PBEsol predicts that hexagonal LiO (P63/mmc) (at 1.5 GPa) has a relative volume change of -1.856 %. PBEsol gives rutile SnO2 (pressure: 12 GPa) a relative volume change of -5.414 %. r²SCAN predicts that B2NAs (P-4m2) (pressure: 9 GPa) has a relative volume change of -3.949 %. PBEsol gives nickeline (NiAs) (pressure: 5 GPa) a relative volume change of -3.011 %. PBEsol gives tetragonal TiH2 (pressure: 9 GPa) a relative volume change of -5.313 %. PBEsol gives LaYO3 (P3m1) (at 1.5 GPa) a relative volume change of -1.134 %. PBEsol gives chalcopyrite GaLiTe2 (I-42d) (pressure: 0.5 GPa) a relative volume change of -1.610 %. PBEsol predicts that AlN (pressure: 4.5 GPa) has a relative volume change of -2.117 %. PBEsol predicts that 2H-AlAgO2 (pressure: 2 GPa) has a relative volume change of -1.155 %. PBEsol gives scheelite-type BaMoO4 (I41/a) (at 3 GPa) a relative volume change of -4.215 %. PBEsol predicts that BaAlGeH (P3m1) (at 8 GPa) has a relative volume change of -12.30 %. PBEsol predicts that delafossite InAgO2 (R-3m) (pressure: 8 GPa) has a relative volume change of -5.730 %.